Calculated properties

Cu2NiPd (No. 166), (11-20)-oriented surface, 7.8 Å film | r2SCAN (remark: doubtful: it includes the strain energy of another functional's geometry) | surface energy 1.79 J/m2
ZnZr2Si (No. 38), (010)-oriented surface, 5.7 Å film | vdW-DF3-opt2 (remark: doubtful: it includes the strain energy of another functional's geometry) | surface energy 2.33 J/m2
GaPd2La (No. 166), (11-20)-oriented surface, 8.8 Å film | PET-OMat-S (machine-learned potential) | surface energy 0.99 J/m2
SnRuMn2 (No. 216), (110)-oriented surface, 4.3 Å film | PBEsol | surface energy 1.83 J/m2
Co2Cr (No. 63), (010)-oriented surface, 19.1 Å film | MEAM (force field) | surface energy 1.94 J/m2
GaNi2La2 (No. 127), (100)-oriented surface, 10.8 Å film | PET-OMat-S (machine-learned potential) | surface energy 0.93 J/m2
CoCeGeH (No. 129), (101)-oriented surface, 10.4 Å film | r2SCAN | surface energy 1.35 J/m2
Rh2B (No. 58), (001)-oriented surface, 6.3 Å film | PET-MAD-S 1.6 (machine-learned potential) | surface energy 2.67 J/m2